{"formula": "gaseous Al(C11H22N3Si2)(Me)2 (C11H22N3Si2 has SMILES C[Si](C)(C)[N-]c1cccc(N[Si](C)(C)C)n1)", "case": "from the crystal with space group P21/c, 4 formula units per primitive cell", "xc": "rev-vdW-DF2", "molecular dipole moment [D]": 3.57, "mean Al-N bond length [angstrom]": 1.957, "mean Al-C bond length [angstrom]": 1.971}
{"formula": "gaseous RhBr2", "xc": "PBE0-D3(BJ)", "μ [D]": 0.00, "highest occupied molecular orbital eigenvalue, ε_HOMO [eV]": -8.11, "calculated H-L gap [eV]": 3.36, "ZPE correction to the electronic energy [kJ/mol]": 3.8, "standard entropy S° at 298 K [J/(mol K)]": 314, "wavenumber of the strongest IR-active mode in the harmonic approximation [1/cm]": 330}
{"formula": "gaseous BF3", "xc": "PBE0-D3(BJ)", "μ [D]": 0.00, "highest occupied molecular orbital eigenvalue, ε_HOMO [eV]": -12.24, "calculated H-L gap [eV]": 11.96, "ZPE correction to the electronic energy [kJ/mol]": 32.9, "standard entropy S° at 298 K [J/(mol K)]": 255, "wavenumber of the strongest IR-active mode in the harmonic approximation [1/cm]": 1481}
{"formula": "gaseous Al(CH2SiMe3)Cl2", "xc": "PBE0-D3(BJ)", "μ [D]": 2.69, "highest occupied molecular orbital eigenvalue, ε_HOMO [eV]": -8.12, "calculated H-L gap [eV]": 7.28, "ZPE correction to the electronic energy [kJ/mol]": 369.5, "standard entropy S° at 298 K [J/(mol K)]": 485, "wavenumber of the strongest IR-active mode in the harmonic approximation [1/cm]": 952}